First-principles data

Gd2BiO2 (I4/mmm), (101) surface, 7.4 Å film by DFT-PBEsol => surface energy 0.95 J/m²
RuPdZnPb (P4mm), (110) surface, film 9.1 angstroms in thickness by DFT-PBEsol => surface energy 1.00 J/m²
polar orthorhombic ZrO2, (100) surface, film 5.3 angstroms in thickness by rigid-ion Morse (force field) (remark: doubtful: the cells may differ in a second way, such as a distortion that only some of them made, so their differences needn't come from the stated change) => surface energy 2.42 J/m²; vs experimental value: ZrO2 (monoclinic, P21/c): mean surface energy 1.9 J/m² (surface enthalpy, derived from experimental data)
In2AlSb3 (I-4m2), (100) surface, 9.1 Å film by SevenNet-0 (machine-learned potential) => surface energy 0.34 J/m²
wurtzite GaSb (P63mc), (11-20) surface, 6.6 Å film by DFT-PBE => surface energy 0.41 J/m²
ZrNiSi2 (Pmn2_1), (100) surface, film 7.7 angstroms in thickness by DFT-PBE => surface energy 1.34 J/m²
MnCdPI (P3m1), (11-20) surface, film 3.9 angstroms in thickness by DFT-PBE => surface energy 0.12 J/m²
NbCoSn (F-43m), (110) surface, film 6.2 angstroms in thickness by DFT-PBEsol => surface energy 2.38 J/m²